{"compound": "monoclinic CaWF5", "space_group": "C2/c", "method": "r2SCAN+U", "nearest neighbours (W–F) [Å]": 2.04, "nearest neighbours (Ca–F) [Å]": 2.19}
{"compound": "orthorhombic CaYPt", "space_group": "Pnma", "method": "DFT-r2SCAN", "electrons per atom (filled shells, Y 4d)": 2.2, "band centre from the Fermi level (filled shells, Y 4d) [eV]": -2.13, "electrons per atom (filled shells, Pt 5d)": 9.2, "band centre from the Fermi level (filled shells, Pt 5d) [eV]": -3.39}
{"compound": "orthorhombic La2NiPtSi4", "space_group": "Amm2", "method": "DFT-r2SCAN", "resistivity times mean free path along worst axis [×10⁻¹⁶ Ω m²]": 20.8}
{"compound": "Tl2CdNp3O12", "space_group": "C2/m", "method": "r2SCAN+U", "volume [Å³/atom]": 18.8}
{"compound": "Ba5LaPt4", "space_group": "C2/m", "method": "DFT-r2SCAN", "shear modulus [GPa]": 12.4, "Young's modulus [GPa]": 32.1, "Poisson ratio": 0.29, "density [g/cm³]": 7.03, "hydrostatic bulk modulus [GPa]": 25.0, "universal anisotropy index": 0.50}
{"compound": "tetragonal PtAg2Au9", "space_group": "P4/mmm", "method": "DFT-r2SCAN", "bulk modulus [GPa]": 151}
{"compound": "cubic Ba2NiSbO6", "space_group": "Fm-3m", "method": "r2SCAN+U", "magnetisation [T]": 0.088, "spin polarisation at Fermi level [%]": 97}
{"compound": "orthorhombic LiTl2AgTe2", "space_group": "Ibam", "method": "r2SCAN+rVV10 shifted to the HSE06 gap", "calculated onset above band gap [eV]": 0.69, "onset of direct absorption at 10 per μm [eV]": 2.02, "direct absorption at 589 nm [per μm]": 15, "efficiency of an ideal solar cell 0.5 μm thick by direct absorption [%]": 16.0}
{"compound": "cubic HgIn2Bi", "space_group": "Fm-3m", "method": "r2SCAN+rVV10", "nearest neighbours (Hg–In) [Å]": 3.30, "nearest neighbours (In–Bi) [Å]": 3.30}
{"compound": "monoclinic Al2Se5", "space_group": "C2/m", "method": "r2SCAN+rVV10", "bulk over shear modulus": 1.50, "longitudinal sound speed [km/s]": 3.17, "transverse sound speed [km/s]": 1.88, "mean sound speed [km/s]": 2.09, "Debye temperature [K]": 213, "minimum lattice thermal conductivity [W/(m K)]": 0.45}
{"compound": "tetragonal Sr2Pd4ZnSn3", "space_group": "P-4m2", "method": "DFT-r2SCAN", "reflectance (450 nm) [%]": 45, "reflectance (550 nm) [%]": 64, "reflectance (633 nm) [%]": 64, "reflectance (650 nm) [%]": 66}
{"compound": "tetragonal La2Ag4InSn3", "space_group": "P-4m2", "method": "DFT-r2SCAN", "formation energy [eV/atom]": -0.47}
{"compound": "Nb2Fe3Ru", "space_group": "P63/mmc", "method": "DFT-r2SCAN", "elastic constant (C11) [GPa]": 277, "elastic constant (C12) [GPa]": 153, "elastic constant (C13) [GPa]": 123, "elastic constant (C33) [GPa]": 341, "elastic constant (C44) [GPa]": 62.6}
{"compound": "C32H26Mn2N4O10", "space_group": "P-1", "method": "r2SCAN+rVV10", "mean Bader charge (N) [e]": -1.36, "mean Bader charge (H) [e]": 0.17, "mean Bader charge (Mn) [e]": 1.54, "mean Bader charge (C) [e]": 0.34, "mean Bader charge (O) [e]": -1.29}
{"compound": "tetragonal Zn3Ga", "space_group": "I4/mmm", "method": "DFT-r2SCAN", "resistivity times mean free path along worst axis [×10⁻¹⁶ Ω m²]": 6.86}
{"compound": "monoclinic Rb2Tl2HgBr6", "space_group": "C2/m", "method": "r2SCAN + SOC", "valence spin splitting [meV]": 0.00, "valence spin splitting coefficient α [eV Å]": 0.00, "conduction spin splitting [meV]": 0.00, "conduction spin splitting coefficient α [eV Å]": 0.00}